Calculated properties

| formula | system | functional | remark | surface-normal component of the infrared intensity per cell [km/mol] |
|---|---|---|---|---|
| otherwise unpassivated Si(001)-2×1 surface | band of the twist of SiH2 bonded to Ge and Si (one mode per cell) at the reacting site before the step SiH2* → SiH* + H* (bridging neighbouring atoms of two dimers in one row (Si and Ge)), slab model with a cell area of 2.4 nm² | rev-vdW-DF2 | not checked against measurements | 0.0 |